Computed values

Fe2YSi2 (I4/mmm, no. 139), neutral Va_Si defect, in the silicon-rich limit by DFT-r2SCAN → unrelaxed formation energy 3.16 eV, change of net moment 0.9 μB
tetragonal yttrium oxyfluoride, neutral Va_F defect, in the fluorine-rich limit by DFT-r2SCAN → unrelaxed formation energy 6.86 eV, change of net moment 1 μB
Zn11Co2 (I-43m, no. 217), neutral Va_Zn defect, 8c site (0.4, 0.4, 0.4), under Zn-rich conditions by DFT-r2SCAN → unrelaxed formation energy 0.93 eV, change of net moment 1.4 μB
wurtzite-stannite MgCu2SiS4, neutral Va_Mg defect, in the magnesium-rich limit by DFT-r2SCAN → unrelaxed formation energy 4.00 eV, change of net moment 0.0 μB
V5Ge3B (P6_3/mcm, no. 193), neutral Va_B defect, in the boron-rich limit by DFT-r2SCAN → unrelaxed formation energy 1.13 eV, change of net moment 0.2 μB
Cu4LaP3 (P4/nmm, no. 129), neutral Va_Cu defect, in the copper-rich limit by DFT-r2SCAN → unrelaxed formation energy 0.17 eV, change of net moment 0.0 μB
Zn4Pd4La3 (Immm, no. 71), neutral Va_Pd defect, 4i site at (0, 0, 0.22), Pd-rich conditions by DFT-r2SCAN → unrelaxed formation energy 1.86 eV, change of net moment 0.0 μB
Al2GaCo5B2 (P4/mbm, no. 127), neutral Va_Ga defect, in the gallium-rich limit by DFT-r2SCAN → unrelaxed formation energy 2.25 eV, change of net moment 0.0 μB